r2SCAN+rVV10 shifted to the HSE06 gap gives HgRbSmTe3 (Cmcm) a long-wavelength refractive index of 2.73, a high-frequency dielectric constant ε_∞ of 7.45, a real refractive index (589 nm) of 3.19, a zero-frequency electronic birefringence Δn(0) of 0.214, an optical anisotropy Δn (589 nm) of 0.331 and an optical absorption edge at 1 μm⁻¹ (direct transitions only) of 1.85 eV.